r2SCAN gives a neutral F interstitial in ThAgPO (P4/nmm) (32-atom cell) a maximum host-atom displacement of 0.184 Å.

r2SCAN predicts that a neutral O interstitial in Ge3N4 (P31c) (28-atom cell) has a maximum host-atom displacement of 0.431 Å.

PBE gives a neutral aluminum self-interstitial in ordered Ga0.75Al0.25P (Amm2) (32-atom cell) a maximum host-atom displacement of 2.311 Å.

PBEsol gives a neutral In interstitial in InGa6AlN8 (Pm) (32-atom cell) a maximum host-atom displacement of 1.383 Å.

PBEsol predicts that a neutral interstitial hydrogen atom in nickelous oxide (R-3m) (28-atom cell) has a maximum host-atom displacement of 0.285 Å.

rVV10 predicts that a neutral Ge interstitial in hexagonal Ge2Sb2Te5 (P-3m1) (36-atom cell) has a maximum host-atom displacement of 0.310 Å.

PBEsol predicts that a neutral Ga interstitial in InGaN2 (P3m1) (48-atom cell) has a maximum host-atom displacement of 1.301 Å.

LDA predicts that a neutral oxygen self-interstitial in VTiO3 (R3c) (40-atom cell) has a maximum host-atom displacement of 1.081 Å.

PBE predicts that a neutral aluminum self-interstitial in Al12Mo (Im-3) (26-atom cell) has a maximum host-atom displacement of 2.273 Å.

PBE predicts that a neutral aluminum self-interstitial in ordered In0.6Al0.4As (Cm) (30-atom cell) has a maximum host-atom displacement of 0.122 Å.

PBEsol predicts that a neutral O interstitial in Y2ScGaN4 (R3m) (32-atom cell) has a maximum host-atom displacement of 0.487 Å.

PBE predicts that a neutral interstitial copper atom in ordered In0.5Al0.5P (P-4m2) (32-atom cell) has a maximum host-atom displacement of 0.090 Å.

PBEsol predicts that a neutral interstitial oxygen atom in FeB-type zirconium monosilicide (32-atom cell) has a maximum host-atom displacement of 0.160 Å.

PBE gives a neutral silicon self-interstitial in Si4GeC3 (P-43m) (32-atom cell) a maximum host-atom displacement of 1.559 Å.

PBE predicts that a neutral Se vacancy (site 5 of 5) in CdHgBe3Se5 (Imm2) (50-atom cell) has a maximum host-atom displacement of 0.785 Å.

r2SCAN predicts that a neutral Pt interstitial in fluorite-type PtGa2 (Fm-3m) (24-atom cell) has a maximum host-atom displacement of 0.092 Å.